First-principles data

1. individual F atom on the (100) surface of Nb: transition-state theory on RPBE with r²SCAN+rVV10's prefactor (remark: the same calculation in r2SCAN+rVV10 missed its lab check on barriers; only a scale, as the barrier is under 3 kT) per-path rate constant for hopping in the lowest-barrier direction at 400 °C 7.6e+11 s⁻¹
2. Zr atom at the [11̄00]-axis symmetric tilt grain boundary on the (112̄1) plane of hcp Ru, solute swapped for a Ru atom 3.2 Å from the plane of the boundary, one per 0.84 nm² of boundary area: DFT-r2SCAN (remark: this method missed its lab check) segregation energy ΔE_seg from a bulk Ru substitutional site (negative if bound) -0.09 eV
3. monoclinic HfO₂ in #14, Zr_Hf-Lu_Hf pair, charge +1, spin 1, about C1 symmetry, nucleus: Lu with 7 O at 2.13 to 2.43 Å, part of the defect, 2.25 Å from the atom with the most spin: r²SCAN on HSE06 geometries Voronoi spin population of the atom 0.025 electrons
4. fluorinated α-Al2O3(0001), with 10.2 F per nm², reaction Al* + 3 F* + CH3COOH(g) → Al vacancy + AlF2(CH3COO)(g) + HF(g) at a top Al atom (originally bonded to 3 F and 3 O), in a rebuilt form of the surface, 1.37 nm² cell: rev-vdW-DF2//r²SCAN+rVV10 (remark: r2SCAN+rVV10 missed its lab check on which materials etch; the surface has many rebuilt forms, and lower ones may exist) total reaction energy per atom removed 3.67 eV
5. α-quartz SiO2(0001) with 9.7 geminal silanols per nm², etch step (*O)2SiF2 + HCl(g) + NH3(g) → (*O)SiClF2 + *OH + NH3(g) (HCl breaking the Si-O back bond, with NH3 as the proton's relay), 1.44 nm² cell: HSE06-D3(BJ)//r²SCAN+rVV10 with a CCSD(T) cluster correction (remark: not checked against measurements; a proton is already shared or passed in the adsorbed state) energy change on co-adsorbing the two unreacted molecules (negative means bound) -1.35 eV
6. clean Ta(110), reaction H2O → OH* + H* (dissociative adsorption), 1.23 nm² supercell: r²SCAN+rVV10 Bader partial charge of the reacting oxygen atom at the transition state -1.29 e, Bader partial charge of the reacting hydrogen atom at the transition state 0.35 e
7. a 2-atom In cluster on bare C54-TiSi2(001), unreacted with the surface: RPBE (remark: the same calculation in r2SCAN+rVV10 missed its lab check; rests on an intact structure that is metastable against reacting with the surface; the thin slab distorts; the surface is metastable, as it has a lower form) energy of the heaped or upright form relative to the flat-lying form 1.36 eV
8. MFM capacitor at V = 0 (film: Pca21 ZrO₂ (001), both electrodes: Mo (110)), 8 cation planes thick, bcc Mo strained to fit the film, abrupt single-domain model, polarization counted from cubic fluorite, with 1/2 F added for each outermost cation at its top interface: PBEsol on r²SCAN+rVV10 geometries (remark: not checked against measurements; such voltages were far off in lab checks, mostly with the wrong sign) top-minus-bottom electron barrier asymmetry at D = 0, expressed as a voltage 0.08 V
9. AlN, Ti_Al center, charge state -1, 2 unpaired electrons, free-carrier scattering neglected, defect concentration 1 × 10²⁰ cm⁻³: HSE06 (partly with r²SCAN force constants) + T-matrix and Boltzmann transport (remark: the same calculation in r2SCAN missed its lab check on dopants that give free carriers; the defect's scattering is probably a little low; leaves out scattering by the defect's spin or reorientation) average inverse relaxation time for phonon-defect scattering at 2 THz 1.1 ns⁻¹, average inverse relaxation time for phonon-defect scattering at 3 THz 45 ns⁻¹, average inverse relaxation time for phonon-defect scattering at 4 THz 74 ns⁻¹, average inverse relaxation time for phonon-defect scattering at 6 THz 160 ns⁻¹, average inverse relaxation time for phonon-defect scattering at 8 THz 96 ns⁻¹, average inverse relaxation time for phonon-defect scattering at 12 THz 90 ns⁻¹
10. unsupported 6-cation-layer (001) slab cleaved from ferroelectric o-ZrO₂ (Pca21), P along c, 1×2 supercell, 2 × (OH⁻ on the P+ face, H⁺ on the P− face), 1 Nb_Zr and 1 N_O per 53 Å² cell, dopants in the central layers: r²SCAN+rVV10 (remark: not checked against measurements) E_sol(Nb), monoclinic NbON consumed, monoclinic ZrO₂ released 0.519 eV per Nb
11. the reaction Al(iPr-amd)Cl* → AlCl* + iPr-amd* on Al/Cu-terminated θ-CuAl2(101), iPr-amd: N,N'-diisopropylacetamidinate: rev-vdW-DF2 (remark: this method puts whole depositions too far uphill) reaction energy relative to isolated adsorbed species, without coadsorbate interactions 0.42 eV
12. a-InGaZnO₄ at a low density of 4.75 g/cm³, O atom (bonded to 2 Ga and 1 Zn; to 1 Ga and 2 Zn without the defect; 2.46 Å from the defect) at an O vacancy holding one H (charge +1; as H on metal; the missing O was bonded to 2 In and 1 Ga; nearest metals Ga at 1.7 Å, In at 2.2 Å, In at 2.3 Å, Ga at 3.0 Å and Zn at 3.1 Å): LAK on r²SCAN geometries (remark: such values missed their lab check; a learned potential made the glass; the sign means little, as η is near 1) C_Q (e²qQ/h) of ¹⁷O -4.32 MHz
13. the aqueous cleavage of the Si-Br bond of Si(SiH3)3-Br (a cluster model of silicon after a halogen's etch) by H3PO4, 3 further explicit waters, etchant at 1 mol/L, associative path: r²SCAN-D4/SMD//B3LYP-D4 (remark: this method missed its lab check; the change with temperature is unreliable) log10 of the reaction rate per bond in 1/s from the Eyring equation at 80 °C with 1 M etchant 6.5, log10 of the reaction rate per bond in 1/s from the Eyring equation at 160 °C with 1 M etchant 5.9
14. additional He atom in a-TiN, mean of the values at each cell's most stable position: DFT-r2SCAN (remark: a learned potential made the glass) d_min(He–host) 2.21 Å, nearest-neighbour count of He 6.5
15. beta-Ga₂O₃, Mo_Ga center, charge +2, spin 1/2, on the Ga site with 6 O at a mean 2.00 Å, about Cs symmetry, nucleus: O with 3 Ga at 1.91 to 2.11 Å and 1 Mo at 2.09 Å, 2.09 Å from the atom with the most spin, mean of 2 alike: r²SCAN on HSE06 geometries (remark: in a test radical the isotropic part was over 25% off the all-electron value) ¹⁷O isotropic hyperfine coupling constant -3.83 MHz, axial component of the ¹⁷O hyperfine tensor, (A∥ − A_iso)/2 -3.37 MHz
16. HfF₄(100) slab, reaction Hf(N2H4)* + 4 F* → Hf vacancy + HfF4(N2H4)(g) at a top Hf atom (originally bonded to 6 F), 1.52 nm² supercell: HSE06-D3(BJ)//r²SCAN+rVV10 (remark: not checked against measurements) energy change on desorption of the etch product 4.02 eV
17. Zr diffusion along the Cu(111)/Ta-terminated WC-type TaN(0001) coincidence interface, 4:3 heterointerface supercell, azimuthal angle 30°, misfit strain of -0.6% and -0.6% accommodated in TaN: DFT-PBEsol (remark: the same calculation in r2SCAN missed its lab check; an idealized interface) excess energy of Zr on a substitutional site over the most favorable Zr configuration there 0.00 eV, E(Zr_Cu + V_Cu pair) − E(most stable Zr state there) 0.15 eV
18. amorphous indium-zinc oxide (1:3 In:Zn), O atom (bonded to 1 In and 3 Zn; 2.61 Å from the defect) at interstitial H (charge -1; as H on metal; nearest metals Zn at 1.6 Å, Zn at 2.4 Å, Zn at 2.4 Å, Zn at 2.7 Å and Zn at 3.2 Å): DFT-r2SCAN (remark: such values missed their lab check; a learned potential made the glass; usually not the lowest form at this charge; includes a lasting rearrangement of the glass; the sign means little, as η is near 1) C_Q (e²qQ/h) of ¹⁷O -1.84 MHz, asymmetry parameter η of the electric field gradient tensor 0.92
19. transition state for the gas-phase protolysis reaction Ti(CH₃O)₂F₂ + CH₃OH → Ti(CH₃O)₃F + HF, via the spin-singlet route: ωB97X-D3(BJ) interatomic distance R(Ti-F) of the cleaving bond 2.25 Å, MBO(Ti–F) for the breaking bond 0.36, interatomic distance R(H-O) of the cleaving bond 1.24 Å, MBO(H–O) for the breaking bond 0.40, forming Ti–O bond length 1.95 Å, BO_Mayer(Ti–O) of the forming bond 0.63
20. polar orthorhombic (Pca21) HfO₂ with Gd on 12.5% of the cation sites and compensating vacancies on 3.12% of the O sites, 0% biaxially strained (111) film, disorder represented by a single Hf₂₈Gd₄O₆₂ SQS, concerted polarization flip via Pbcm as the oxygens pass between cations from one side of their plane to the other: HSE06 on r²SCAN+rVV10 geometries (remark: 4f levels left out) theoretical E_gap (at the transition state) 4.91 eV
21. Al-substituted Pbca HfO₂ (antipolar orthorhombic), Al/(all cations) = 12.5%, compensating O vacancy site fraction = 3.12%, polar-phase (001) in-plane lattice, ε∥ = -2%, this phase in its lowest-energy epitaxial orientation, single quasirandom Hf₂₈Al₄O₆₂ supercell: r²SCAN+rVV10 (remark: not checked against measurements) minimum pseudocubic lattice parameter 4.874 Å, intermediate axis length of the pseudocubic unit cell 5.055 Å, longest pseudocubic lattice constant 5.143 Å
22. single Pt adatom at a densely packed step edge of Rh(100): transition-state theory on RPBE with PBEsol's prefactor (remark: the same calculation in r2SCAN+rVV10 missed its lab check on barriers; the prefactor is assumed, and may be tenfold off) per-path rate constant for interlayer exchange down the step at 25 °C 1.3e-07 s⁻¹, per-path rate constant for interlayer exchange down the step at 100 °C 0.00096 s⁻¹, per-path rate constant for interlayer exchange down the step at 250 °C 24 s⁻¹, per-path rate constant for interlayer exchange down the step at 400 °C 6700 s⁻¹
23. polar orthorhombic ZrO₂ (space group 29) with a cation-site Sn fraction of 6.25%, polar-phase (001) in-plane lattice, ε∥ = -2%, this phase in its lowest-energy epitaxial orientation, single quasirandom Zr₃₀Sn₂O₆₄ supercell: DFT-r2SCAN (remark: not checked against measurements) theoretical E_gap (counting any defect levels) 4.22 eV
24. oxygen vacancy in amorphous In–Ga–Zn–O (In:Ga:Zn = 1:2:1): DFT-HSE06 (remark: a learned potential made the glass; not checked against measurements; the RPA puts such levels lower in energy) site-to-site variation (standard deviation) of the +2/0 defect level 0.41 eV, SD of the (+2/0) CTL over sites, with any downhill hop taken in both charge states 0.30 eV